First-principles data

With rigid-ion Morse (force field), we obtain for tetragonal BaCaSn2O6 in P4/mmm (biaxially strained by -1.6% in the (001) plane) an energy relative to the unstrained cell of 7.343 meV/atom and a mean in-plane stress, positive in tension of -5.660 GPa.
Calculations on trigonal Co3Al in P-3m1 (uniaxially strained by -3% along [11-20]) with MACE-MPA-0 (machine-learned potential) yield an energy relative to the unstrained cell of 7.689 meV/atom and a uniaxial stress, positive in tension of -7.296 GPa.
Calculations on orthorhombic dicobalt phosphide (under uniaxial strain of -2.25% in the [001] direction, other dimensions fixed) with SevenNet-0 (machine-learned potential) yield an energy relative to the unstrained cell of 5.452 meV/atom and a uniaxial stress, positive in tension of -7.573 GPa.
With DFT (PBEsol), we obtain for zinc-blende Si0.5Ge0.5 (biaxially strained by -1% in the (001) plane) an energy relative to the unstrained cell of 2.068 meV/atom and a mean in-plane stress, positive in tension of -1.532 GPa.
Calculations on tetragonal Al3FeCo2Ni2 in I4mm (uniaxially strained by +1.6% along [100]) with MACE-MPA-0 (machine-learned potential) yield an energy relative to the unstrained cell of 1.937 meV/atom and a uniaxial stress, positive in tension of 3.320 GPa.
With SevenNet-l3i5 (machine-learned potential), we obtain for monoclinic ordered Sn0.1Si0.4Ge0.5 in Cm (uniaxially strained by +1.5% along [001]) an energy relative to the unstrained cell of 1.495 meV/atom and a uniaxial stress, positive in tension of 1.393 GPa.
With EAM (force field), we obtain for cubic CoFe in Pm-3m (under uniaxial strain of +3% in the [111] direction, other dimensions fixed) an energy relative to the unstrained cell of 10.23 meV/atom and a uniaxial stress, positive in tension of 9.050 GPa.
With PET-OMat-S+D3(BJ) (machine-learned potential), we obtain for rhombohedral BiSbSe2Te in R3m (biaxially strained by +1.5% in the (0001) plane) an energy relative to the unstrained cell of 2.411 meV/atom and a mean in-plane stress, positive in tension of 0.872 GPa.
With MACE-MPA-0 (machine-learned potential), we obtain for tetragonal InSnTe2 in P4/mmm (biaxially strained by -0.5% in the (001) plane) an energy relative to the unstrained cell of 0.429 meV/atom and a mean in-plane stress, positive in tension of -0.435 GPa.
With PET-OMAD-S (machine-learned potential), we obtain for Ge3Si3N8 in P3 (+1% biaxial strain in the (11-20) plane) an energy relative to the unstrained cell of 2.708 meV/atom and a mean in-plane stress, positive in tension of 3.765 GPa.
With PET-OMAD-S (machine-learned potential), we obtain for Sc2InAl3N6 in Amm2 (+2% biaxial strain in the (001) plane) an energy relative to the unstrained cell of 8.328 meV/atom and a mean in-plane stress, positive in tension of 6.397 GPa.
Calculations on orthorhombic CdZnSeTe in Pmm2 (biaxially strained by -1.6% in the (100) plane) with SevenNet-l3i5+D3(BJ) (machine-learned potential) yield an energy relative to the unstrained cell of 3.592 meV/atom and a mean in-plane stress, positive in tension of -1.266 GPa.
With PET-MAD-S 1.6 (machine-learned potential), we obtain for orthorhombic Li2AgSb in Cmcm (+2.4% biaxial (001) strain at constant perpendicular cell length) an energy relative to the unstrained cell of 4.373 meV/atom and a mean in-plane stress, positive in tension of 1.331 GPa.
With DFT (PBE), we obtain for a 2D form of ordered W0.5Mo0.5O3 (strained +0.8% along both in-plane axes) an energy relative to the unstrained cell of 1.007 meV/atom and a mean in-plane stress, positive in tension of 1.427 N/m.
With PET-OMat-S (machine-learned potential), we obtain for monoclinic Pb4SSeTe2 in C2/m (uniaxially strained by -0.75% along [100]) an energy relative to the unstrained cell of 0.236 meV/atom and a uniaxial stress, positive in tension of -0.295 GPa.
With Stillinger-Weber (force field), we obtain for trigonal ordered Hg0.5Zn0.5S in P3m1 (biaxially strained by -1% in the (0001) plane) an energy relative to the unstrained cell of 1.885 meV/atom and a mean in-plane stress, positive in tension of -1.344 GPa.
With DFT (PBE), we obtain for monoclinic ordered Mg0.375Zn0.625O in Pm (biaxially strained by +1% in the (001) plane) an energy relative to the unstrained cell of 1.069 meV/atom and a mean in-plane stress, positive in tension of 1.430 GPa.
Calculations on monoclinic potassium hexachlorostannate(IV) (biaxially strained by +0.8% in the (010) plane) with PET-OMat-S (machine-learned potential) yield an energy relative to the unstrained cell of 0.136 meV/atom and a mean in-plane stress, positive in tension of 0.087 GPa.
With DFT (PBEsol), we obtain for CuPt-ordered In0.5Ga0.5As in R3m (biaxially strained by -1.2% in the (0001) plane) an energy relative to the unstrained cell of 3.116 meV/atom and a mean in-plane stress, positive in tension of -1.604 GPa.
With PET-OMAD-S (machine-learned potential), we obtain for rhombohedral Nb3Ta3PtAl in R3 (biaxially strained by +2.25% in the (0001) plane) an energy relative to the unstrained cell of 12.45 meV/atom and a mean in-plane stress, positive in tension of 5.180 GPa.
Calculations on MoSSe in P-6m2 (+1% uniaxial strain along [0001]) with SevenNet-l3i5+D3(BJ) (machine-learned potential) yield an energy relative to the unstrained cell of 0.302 meV/atom and a uniaxial stress, positive in tension of 0.499 GPa.
With SevenNet-0 (machine-learned potential), we obtain for orthorhombic ordered W0.75Mo0.25O3 in Pmm2 (under uniaxial strain of +3% in the [010] direction, other dimensions fixed) an energy relative to the unstrained cell of 12.57 meV/atom and a uniaxial stress, positive in tension of 9.157 GPa.
Calculations on Ti3AlN in Pm-3m (+3% uniaxial strain along [110]) with DFT-LDA (remark: doubtful) yield an energy relative to the unstrained cell of 4.139 meV/atom.
Calculations on orthorhombic HfNb7C2N6 in Pmm2 (biaxially strained by -2.4% in the (100) plane) with PET-OMat-S (machine-learned potential) yield an energy relative to the unstrained cell of 28.89 meV/atom and a mean in-plane stress, positive in tension of -18.05 GPa.
With DFT (PBEsol), we obtain for GeSi6C in Pm (+2% biaxial strain in the (010) plane) an energy relative to the unstrained cell of 9.073 meV/atom and a mean in-plane stress, positive in tension of 4.133 GPa.
Calculations on orthorhombic GeSi2O6 in C222 (uniaxially strained by +1.6% along [100]) with DFT (PBE) yield an energy relative to the unstrained cell of 1.331 meV/atom and a uniaxial stress, positive in tension of 1.948 GPa.
Calculations on rhombohedral RuIr in R-3m (under +2.4% shear between [0001] and [1-100]) with CHGNet 0.3.0 (machine-learned potential) yield an energy relative to the unstrained cell of 1.601 meV/atom and a shear stress of 1.452 GPa.
Calculations on monoclinic ordered W0.25Mo0.75S2 in Cm (under uniaxial strain of +1.5% in the [001] direction, other dimensions fixed) with PBE+D3(BJ) yield an energy relative to the unstrained cell of 2.790 meV/atom and a uniaxial stress, positive in tension of 3.398 GPa.
Calculations on orthorhombic HfZrW2Cr2 in Imm2 (uniaxially strained by +0.8% along [010]) with SevenNet-0 (machine-learned potential) yield an energy relative to the unstrained cell of 0.530 meV/atom and a uniaxial stress, positive in tension of 1.252 GPa.
Calculations on cubic perovskite SrNbO3 (under uniaxial strain of -1.5% in the [110] direction, other dimensions fixed) with PET-OMAD-S (machine-learned potential) yield an energy relative to the unstrained cell of 2.565 meV/atom and a uniaxial stress, positive in tension of -4.293 GPa.
With DFT-LDA, we obtain for rhombohedral zinc tin trioxide in R3m (biaxially strained by -1.2% in the (0001) plane) an energy relative to the unstrained cell of 1.937 meV/atom and a mean in-plane stress, positive in tension of -2.027 GPa.
With SevenNet-0 (machine-learned potential), we obtain for orthorhombic Fe5Ni3 in C222 (biaxially strained by +1% in the (001) plane) an energy relative to the unstrained cell of 1.682 meV/atom and a mean in-plane stress, positive in tension of 2.323 GPa.